DFT results

| crystal | space group | case | functional | net spin magnetization integrated over the cell [μ_B] | largest single-site spin moment (m_max) [μ_B] |
|---|---|---|---|---|---|
| Zn2GaAl3O8 | R-3m | N substituting for O (next to 2 Al, 1 Ga and 1 Zn), 1 in 16 | DFT (LDA) | 1 | 0.607 |